Calculations on Ruddlesden–Popper K2La2Ti3O10 with DFT (r2SCAN) yield a clamped-ion dielectric permittivity ε(∞) of 4.59, a n of 2.14, a Δn of 0.158, an optical reflectivity at photon energies below E_g of 0.132, an electronic contribution to the polarizability of 29.1 Å³ per formula unit and a maximum polar LO phonon wavenumber of 884 cm⁻¹.

Calculations on monoclinic Sc2O2(SeO3) [P21/c] with hybrid DFT (HSE06) yield a clamped-ion dielectric permittivity ε(∞) of 3.51, a n of 1.87, a Δn of 0.080, an optical reflectivity at photon energies below E_g of 0.092 and an electronic contribution to the polarizability of 11.7 Å³ per formula unit.

Calculations on cubic MnRh2S4 [Fd-3m] with r²SCAN and HSE06 yield a clamped-ion dielectric permittivity ε(∞) of 9.84, a phonon contribution to the static permittivity of 0.97, a n of 3.14, a Δn of 0.000, an optical reflectivity at photon energies below E_g of 0.267 and an electronic contribution to the polarizability of 22.4 Å³ per formula unit.

Calculations on triclinic Rb4In2S5 [P-1] with hybrid DFT (HSE06) yield a clamped-ion dielectric permittivity ε(∞) of 3.61, a n of 1.90, a Δn of 0.129, an optical reflectivity at photon energies below E_g of 0.096 and an electronic contribution to the polarizability of 38.0 Å³ per formula unit.